{"compound": "orthorhombic Fe6CoPd", "space_group": "Amm2", "system": "+2.25% shear strain between [100] and [010]", "method": "DFT (r2SCAN)", "average DOS within approximately ±0.2 eV of the Fermi level [states/eV per atom]": 0.414, "near-E_F spin polarization [%]": -39.33, "largest atomic spin magnetic moment [Bohr magnetons]": 2.968}